amorphous InGaZnO<sub>4</sub> with a low mass density of 4.75 g cm⁻³, O atom (bonded to 2 In, 1 Ga and 1 Zn at 1.94 to 2.27 Å), melt-quench model no. 7, without defects | r2SCAN (remark: such values missed their lab check; a learned potential made the glass; the sign means little, as η is near 1) | ¹⁷O QCC (C_Q) 2.55 MHz | quadrupolar asymmetry 0.94